At the r2SCAN+rVV10 level, HCl-treated amorphous InGaZnO₄ (bare before treatment, 6.0 HCl/nm² adsorbed) (lateral cell area of 1.16 nm²) (remark: a rebuilt layer, which a real surface needn't reach; from a provisional projection; one patch of a glass that a learned potential made) shows a pre-modification mean ICOHP of the back bonds to O that survive, at surface Zn that becomes bonded to 2 added Cl of -1.28 eV and a mean ICOHP of the intact Zn–O back bonds after modification, for surface Zn bonded to 2 added Cl of -1.88 eV.
According to r2SCAN+rVV10, hydroxylated wurtzite ZnO(0001), with 5.6 bridging OH per nm², after adsorbing 3.7 HCl per nm² (1.08 nm² cell) (remark: a rebuilt layer, which a real surface needn't reach; from a provisional projection; the polar slab has an unscreened field) has a pre-modification mean ICOHP of the back bonds to O that survive, at surface Zn that becomes bonded to 1 added Cl of -1.96 eV and a mean ICOHP of the intact Zn–O back bonds after modification, for surface Zn bonded to 1 added Cl of -1.93 eV.